Mg3Ga4Al (Pmma)
functional: r2SCAN
interband ε2 at 0.5 eV: 233
interband ε2 at 0.75 eV: 115
interband ε2 at 1 eV: 57
interband ε2 at 1.25 eV: 34
interband ε2 at 1.5 eV: 26
interband ε2 at 2 eV: 20

Mg-Pd-Zn compound Mg₂PdZn₅ (I4/mmm, #139)
functional: r2SCAN
interband ε2 at 3 eV: 8.2
interband ε2 at 5 eV: 3.2

Y-Ga-Sn compound Y₂Ga₂Sn (Cmmm, #65)
functional: r2SCAN
interband ε2 at 3 eV: 16
interband ε2 at 5 eV: 8.3

SrZn2Bi2 (Fmmm)
functional: r2SCAN+rVV10
interband ε2 at 0.5 eV: 15
interband ε2 at 0.75 eV: 16
interband ε2 at 1 eV: 14
interband ε2 at 1.25 eV: 8.6
interband ε2 at 1.5 eV: 10
interband ε2 at 2 eV: 19